compound & method & activation energy from the adsorbed reactant [eV] \\
\hline
CH$_2$CCHC(ads) → CHCCHC(ads) + H(ads) on the Ru(10$\bar{1}$1) surface & RPBE//rev-vdW-DF2 & 0.44 \\